Computed values

ThFe2Si2 in No. 139, uniaxial [100] strain of -3.6% by r²SCAN → lowest optical-branch frequency at the BZ center (negative for an imaginary mode) 132.2 1/cm
KFeO3 in No. 221, FM configuration by HSE06 → near-Fermi-level density of states (DOS, window half-width ≈ 0.4 eV) 0.269 states/eV per atom, spin polarization near the Fermi level -54.58 %, largest atomic spin magnetic moment 3.173 μB
ZnV2O4 in No. 141, (100) biaxial strain, ε∥ = +3%, ε⊥ = 0 by PBEsol → magnetization M 0.0 μB/atom
YNiIn in Pnma by PET-OMat-S (machine-learned potential) → cell volume per atom 20 Å3/atom
Li5NBr2 in Immm, +1.5% biaxial strain in the (001) plane by r²SCAN → E_strain 1.583 meV/atom, average in-plane normal stress (+ tensile, − compressive) 1.214 GPa
YScO4 in No. 8, (001) biaxial strain, ε = +0.5% by r²SCAN (remark: doubtful) → orientationally averaged effective hole mass (harmonic average) 1.888 m_0
PtCu3Al4 in No. 229 by r²SCAN → bulk modulus B0 155 GPa
Ba3NiN2O in P4/mmm by r²SCAN → cell volume per atom 21 Å3/atom
Li2CdTe2 in P21/m, at 1 GPa by r²SCAN → distance from Te to its farthest first-shell neighbor 3.389 Å, (V − V0)/V0 -5.298 %
Hf4NbN4 in I4/m, at 10 GPa by r2SCAN-L → computed Eg 0.0 eV
Li2PdAl in No. 216 by r²SCAN → c44 51.85 GPa, VRH Poisson's ratio 0.300, longitudinal acoustic velocity (polycrystalline average) 5.153 km s⁻¹, vt (polycrystal) 2.752 km s⁻¹, ΘD (elastic) 379.4 K
RbYO2 in No. 194, at a pressure of 10 GPa by PBEsol → cell volume per atom 15 Å3/atom
LaSiTe3 in No. 162 by rev-vdW-DF2 → formation energy from the elements -0.7 eV atom⁻¹
Ag4Pt in R-3m by BEEF-vdW → formation energy from the elements 0.0 eV atom⁻¹
Sc4Ti2N in I4/mmm by PET-OMat-S (machine-learned potential) → cell volume per atom 21 Å3/atom
Ga8Bi4As3Sb in No. 156 by MS0 → R at 589 nm 46.60 %, refractive index at 589 nm 4.649, extinction coefficient κ (λ = 589 nm) 1.706, refractive index at 193 nm 0.940, extinction coefficient κ (λ = 193 nm) 2.297
VS2 in Pa-3, spins up-up-down-down by TASK → magnetization M 0.0 μB/atom
CO2 in No. 205 by v2-sregTM → computed smallest direct gap 6.811 eV
LiC12, sheet by GFN1-xTB (tight binding) → near-Fermi-level density of states (DOS, window half-width ≈ 0.2 eV) 0.116 states/eV per atom
CsRbMgPb in Ama2, on the lattice of CsKMgPb by HSE06 → computed smallest direct gap 0.444 eV
Pb4SSe2Te in No. 10 by HSE06 → computed smallest direct gap 0.639 eV
Cr7Ge in No. 139 by PET-OMat-S (machine-learned potential) → GH 100.4 GPa, VRH Young's modulus 242.4 GPa, c11 270.2 GPa, c12 74.17 GPa, c13 72.04 GPa, c33 263.2 GPa
Zn2Al2Te5 in P-3m1 by r2SCAN+D3(BJ) → crystallographic density Dx 5.367 g/cm^3, mean distance to the closest neighbouring atom 2.659 Å, lattice constant a 4.131 Å, c 17.23 Å, mean bond length between the Zn site and its 6 nearest neighbours 2.843 Å
Mo3Co4Sn2 in No. 164, shear strain of +3.38% between the [1-100] and [0001] directions by PET-OMat-S (machine-learned potential) → E_strain 1.194 meV/atom, shearing stress (τ) 0.729 GPa